DFT results

w-AlN, gallium–zinc defect pair (Ga(Al)–Zn(Al)), charge 0, spin 1/2, about Cs symmetry, nucleus: Al with 4 N at 1.89 to 1.90 Å, 2.89 Å from the atom with the most spin / PBEsol on HSE06 geometries / ²⁷Al quadrupolar coupling constant: 1.62 MHz / Voronoi atomic spin population ρ: -0.001 electrons
α-Al2O3, gallium–vacancy defect pair (Ga(Al)–V(Al)), charge 0, spin 3/2, about C1 symmetry, nucleus: Al with 6 O at 1.82 to 1.98 Å, 4.69 Å from the atom with the most spin, mean of 2 alike / r²SCAN on HSE06 geometries (remark: a state with opposed spins is lower; the ground state is unsure) / ²⁷Al quadrupolar coupling constant: 3.13 MHz / Voronoi atomic spin population ρ: -0.005 electrons